compound, symmetry, theory, result
Mn-Fe compound MnFe3, Imm2, r2SCAN, average Bader volume per Mn atom 12.4 Å3; average Bader volume per Fe atom 13.0 Å3
CoRhPt2, P4mm, r2SCAN, average Bader volume per Co atom 9.9 Å3; average Bader volume per Rh atom 14.3 Å3; average Bader volume per Pt atom 15.9 Å3
VZnP2O7, P21/c, r²SCAN+U, average Bader volume per Zn atom 9.9 Å3; average Bader volume per V atom 10.8 Å3; average Bader volume per P atom 2.7 Å3; average Bader volume per O atom 13.9 Å3
Ba-Pd-Ga compound BaPd2Ga2, I4/mmm, r2SCAN, average Bader volume per Ba atom 25.6 Å3; average Bader volume per Pd atom 24.2 Å3; average Bader volume per Ga atom 17.1 Å3